Calculated properties

## Ta(CH3NCH2) adsorbate on Al3Ta(110), Al-terminated
RPBE//rev-vdW-DF2 results
remark: the same calculation in rev-vdW-DF2 missed its lab check
reaction energy to form it from solid tantalum and gaseous CH4, NH3 and H2: 3.50 eV